Calculated properties

We ran GGA-PBEsol on Au1 Fe1 Zn1(001) in P4/nmm (9.5 Å thick film) and found that its surface energy is 1.2 J/m².
We ran r²SCAN on As3 Bi1 Pd4(010) in Imm2 (6.0 Å thick film) and found that its surface energy is 1.1 J/m².
We ran MACE-MPA-0 (machine-learned potential) on Nb1 Ni1 Sn1(110) in F4̄3m (10.5 Å thick film) and found that its surface energy is 1.7 J/m².
We ran r²SCAN on the (110) surface of Nb2W2Mo in Fmm2 (5.2 Å film) and found that its surface energy is 3.1 J/m².
When the (110) surface of Pt4PdAu in P4/mmm (7.9 Å film) is calculated with PET-MAD-S 1.6 (machine-learned potential), the surface energy is 1.8 J/m².
When Al6 Co1 Rh2 Ru3(001) in Immm (18.8 Å thick film) is calculated with LDA (VWN) (remark: doubtful: it includes the strain energy of another functional's geometry), the surface energy is 2.6 J/m².
When Au1 Si1 Y1(112̄0) in P6₃mc (4.3 Å thick film) is calculated with r²SCAN, the surface energy is 1.4 J/m².
When Ag2 Au8 Sc1(100) in C2/m (7.1 Å thick film) is calculated with PET-MAD-S 1.6 (machine-learned potential), the surface energy is 1.0 J/m².
When S4 V1 Zr1(010) in Pc (18.1 Å thick film) is calculated with r²SCAN, the surface energy is 0.8 J/m².
When Co1 Ti4 Zn3(110) in P4/mmm (4.3 Å thick film) is calculated with PBEsol+SOC, the surface energy is 1.9 J/m².
When Cd2 Hg2 Mg1 S5(100) in I4̄m2 (6.2 Å thick film) is calculated with HSE, the surface energy is 0.4 J/m².
We ran OFR2 on Ir7 Rh3(110) in C2/m (11.0 Å thick film) (remark: doubtful: it includes the strain energy of another functional's geometry) and found that its surface energy is 3.1 J/m².
We ran GGA-PBEsol on Ga1 In1 S2(010) in P2₁/m (7.3 Å thick film) and found that its surface energy is 0.3 J/m².
When Mo4 Nb3 W2(101̄0) in P3̄m1 (7.8 Å thick film) is calculated with PET-MAD-S 1.6 (machine-learned potential), the surface energy is 3.2 J/m².
We ran PET-MAD-S 1.6 (machine-learned potential) on the (110) surface of Ta8Mo in I4/mmm (13.9 Å film) and found that its surface energy is 2.6 J/m².
When the (010) surface of GaAlSSe2 in Cc (17.2 Å film) is calculated with PET-OMAD-S (machine-learned potential), the surface energy is 0.4 J/m².